Calculated properties

Crystal, Symmetry, Case, Theory, Remark, Density of states within about 0.2 eV of the Fermi level [states/eV per atom]
CaNiGa2, Cmcm, "(001) surface plane, 17.2 Å thick film", r2SCAN+rVV10, -, 0.475
InGa4Bi, -, "(11-20) slab, thickness of about 7 Å, with substitution of the outermost Ga by Zn", N12, -, 0.518
Au3GeSb, P-1, -, PBEsol+D3(BJ), -, 0.327
Au9Sn, C2/m, "(100) surface, 9.3 Å film", HSE06 hybrid DFT, doubtful, 0.255